Simulation summary

Crystal	Space group	Functional	Remark	Dissociative chemisorption energy of H₂ with fragments on neighbouring sites at the r²SCAN level [eV]
La₃CuO(010) slab	Cmcm	DFT (r2SCAN)	on (010), next to La	-1.66
Al₂GeTe(110) slab	I-42d	DFT (r2SCAN)	on (110), next to Al and Ge	-0.92